Simulation summary

crystal & system & theory & remark & combined contribution of all arsenic atoms to the net spin magnetisation [electrons] & combined contribution of all gallium atoms to the net spin magnetisation [electrons] & combined contribution of all tin atoms to the net spin magnetisation [electrons] \\
\hline
GaAs & Sn-vacancy pair (SnGa–VAs), +1 charge state, S = 1/2, symmetry close to Cs & PBEsol on HSE06 geometries & this charge is never the stable one & 0.38 & 0.53 & 0.09 \\